Calculated properties

Q: What does ωB97X-D3(BJ) give for the gas-phase silylation Rh(acac)(cod) + Si2H6 → Rh(SiH3)(cod) + SiH3OC(CH3)(CHC(CH3)(O)) (acac: acetylacetonate, cod: 1,5-cyclooctadiene)?
A: The molar reaction entropy Δ_rS at T = 298 K and p = 1 bar is 42.5 J/(mol K) and the zero-point vibrational energy contribution to the heat of reaction is 0.0 kJ mol⁻¹.

Task: estimate the ωB97X-D3(BJ) result for the bimolecular gas-phase exchange GaF₃ + Zn(C₂H₅)₂ → Ga(C₂H₅)F₂ + Zn(C₂H₅)F.
Answer: molar reaction entropy Δ_rS at T = 298 K and p = 1 bar 14.0 J/(mol K) and zero-point vibrational energy contribution to the heat of reaction 2.6 kJ mol⁻¹